Q: What does optB88-vdW//rev-vdW-DF2 give for the reaction Al(acac)(CH3)2* → Al(acac)(CH3)* + CH3* on Al-terminated Ni2Al3(10-11) (acac: acetylacetonate) (remark: this method puts whole depositions too far uphill)?
A: The reaction energy (each species adsorbed separately) is -0.33 eV.